Formula; Symmetry; System; Theory; Remark; Result
Pt2CoO6; P-31m; -; DFT-r2SCAN; -; "Curie temperature T_C 226 K; magnetic transition temperature from mean-field theory (MFT) 288 K; Θ_CW 288 K; energy width of the spin-wave spectrum 43 meV; spin-wave stiffness coefficient 152 meV Å²; exchange stiffness 3.2 pJ/m"
rhombohedral LaAlO3; R-3c; Hf on Al's site next to Sr on La's site; DFT-r2SCAN; -; complex binding energy for (Hf(Al)–Sr(La))^0 from Hf(Al)^+ + Sr(La)^- (positive = bound) 0.24 eV
ZrRuAu2; P4/mmm; -; DFT-r2SCAN; -; "electric field gradient V_zz at Au 14.0 ×10²¹ V/m²; Au-site field-gradient asymmetry parameter 0.23; Au NQCC (absolute value) 185 MHz; highest pure quadrupole resonance frequency of gold 93.4 MHz"
UIrSi3; I4mm; 193Ir Mössbauer spectrum; DFT-r2SCAN; -; "Ir quadrupole splitting -1.19 mm/s; electric field gradient V_zz at Ir -7.68 ×10²¹ V/m²; Ir-site field-gradient asymmetry parameter 0.09"
TaMn2Co3; Cmmm; -; r2SCAN with spin–orbit coupling; -; "magnetic anisotropy constant K 1.23 MJ/m³; E_MAE 0.12 meV per magnetic atom; anisotropy field 2.0 T; hardness parameter κ 0.81; theoretical maximum energy product 466 kJ/m³"
Sn6V6Ti; P6/mmm; 119Sn Mössbauer spectrum; DFT-r2SCAN; -; site-averaged isomer shift δ_IS (CaSnO3 or SnO2 reference) 1.79 mm/s
Al4AuAg3Y2; P-4m2; 197Au Mössbauer spectrum; DFT-r2SCAN; -; "Au quadrupole splitting -0.98 mm/s; electric field gradient V_zz at Au -9.26 ×10²¹ V/m²; Au-site field-gradient asymmetry parameter 0.00"
Au3Cs8I4; C2/m; -; r2SCAN+rVV10; -; cell volume per atom 55.6 Å^3/atom
lithium molybdate(IV); C2/m; -; DFT-r2SCAN; -; Néel transition temperature 272 K
NbAs(001)/Gd2BiO2(001) interface; -; -; r2SCAN+rVV10; -; work function difference (NbAs minus Gd2BiO2) -0.30 eV
anatase TiO2; I41/amd; Nb on Ti's site, in the growth that favours it most; r2SCAN with HSE06 band edges; further charges may be stable; "defect formation energy at the valence band maximum (q = +1) -3.44 eV; defect formation energy at the valence band maximum (q = 0) 0.19 eV"
HgPdPr; P-62m; -; DFT-r2SCAN; -; "electric field gradient V_zz at Hg 3.89 ×10²¹ V/m²; Hg-site field-gradient asymmetry parameter 0.24; Hg NQCC (absolute value) 36.4 MHz; highest pure quadrupole resonance frequency of mercury 18.4 MHz"
ZrTi4Fe5; P4/mmm; -; r2SCAN with spin–orbit coupling; -; "Zr orbital magnetic moment (spin quantization axis along c) -0.026 Bohr magnetons; μ_orb of Zr (spins ∥ a) -0.019 Bohr magnetons"
hexagonal Si3N4(0001)/hexagonal ZnS(0001)A [4H polytype]; -; -; r2SCAN+rVV10 with HSE06 band edges; this method missed its lab check; valence band offset of Si3N4 with respect to ZnS 1.03 eV
Mg(0001)/CaAl4O7(11-1) interface; -; -; r2SCAN+rVV10; this method failed a lab check: work of separation; work of separation (WoS) 1.06 J m⁻²
Nb2Li8O9; P-1; Nb(Li), site 2i at 0.29 0.63 0.05; r2SCAN with HSE06 band edges; further charges may be stable; "(+/2+) level relative to the valence band maximum 4.09 eV; (+/2+) level's depth below the conduction band minimum 0.84 eV; (0/+) level relative to the valence band maximum 4.12 eV; (0/+) level's depth below the conduction band minimum 0.82 eV; (−/0) level relative to the valence band maximum 4.71 eV; (−/0) level's depth below the conduction band minimum 0.23 eV"
C40 niobium disilicide; P6222; -; DFT-r2SCAN; -; "Nb root mean square displacement (1D RMSD) at 0 K 0.030 Å; Si root mean square displacement (1D RMSD) at 0 K 0.047 Å"
Ag2Al2SnS6; C2/m; at 300 K; DFT-r2SCAN; -; "phonon frequency below which 50% of the heat is carried 72 cm⁻¹; phonon frequency below which 90% of the heat is carried 179 cm⁻¹"
IrTi8Si2; C2/m; -; DFT-r2SCAN; -; "electric field gradient V_zz at Ir 15.2 ×10²¹ V/m²; Ir-site field-gradient asymmetry parameter 0.77; Ir NQCC (absolute value) 301 MHz; highest pure quadrupole resonance frequency of iridium 165 MHz"
Cs6Br5; C2/m; -; r2SCAN+rVV10; -; "effective hole mass along a direction tilted 3° from the normal to the b–c plane 1.9 m_e; hole band mass in a direction inclined at 3° to [001] 3.1 m_e; b-axis hole mass m_h,b 3.9 m_e"
NbBa2O4; P21/c; -; DFT-r2SCAN; -; "minimum niobium–oxygen bond distance d_min 1.86 Å; minimum barium–oxygen bond distance d_min 2.61 Å"
Bi4Te3(10-14)/SiO2(101) [I-42d] interface; -; -; r2SCAN+rVV10; -; "work of separation (WoS) 0.19 J m⁻²; potential step due to the interface dipole -1.08 eV"
Li7IrO6; R3; 193Ir Mössbauer spectrum; DFT-r2SCAN; -; "Ir quadrupole splitting 3.97 mm/s; electric field gradient V_zz at Ir 25.6 ×10²¹ V/m²; Ir-site field-gradient asymmetry parameter 0.20"
ordered WSe1.5S0.5; P-6m2; -; HSE06 with spin–orbit coupling; -; "S_a (undoped, 600 K) -158 μV K⁻¹; S_a (undoped, 900 K) -114 μV K⁻¹"
Ga2Pt2NiFeTi2; P-4m2; -; r2SCAN with spin–orbit coupling; -; "magnetic anisotropy constant K -0.31 MJ/m³; E_MAE -0.21 meV per magnetic atom"
NbCoPt2; Pmmn; -; DFT-r2SCAN; -; Co-site field-gradient asymmetry parameter 0.51
yavapaiite-type BaGeP2O8; C2/m; Ba(i), in the growth that favours it most; r2SCAN with HSE06 band edges; further charges may be stable; midgap formation energy 3.60 eV
CaLaCuSe2S; Cmcm; -; HSE06 with spin–orbit coupling; -; intrinsic Seebeck coefficient along the c axis at 900 K -251 μV K⁻¹
brannerite-type copper metavanadate; C2/m; -; DFT-r2SCAN; elastically unstable; 44 component of the elastic stiffness tensor in Voigt notation -50.9 GPa
Ba2CaUO6; C2/m; Nb on U's site, in the growth that favours it most; r2SCAN with HSE06 band edges; -; midgap formation energy -0.03 eV
BiNi2Sc5; I4/mcm; -; DFT-r2SCAN; -; "average Sc Bader charge 1.34 e; average Ni Bader charge -2.29 e; average Bi Bader charge -2.11 e"
IrCoMg; Imma; -; DFT-r2SCAN; -; "electric field gradient V_zz at Ir -26.4 ×10²¹ V/m²; Ir-site field-gradient asymmetry parameter 0.30; Ir NQCC (absolute value) 520 MHz; highest pure quadrupole resonance frequency of iridium 264 MHz"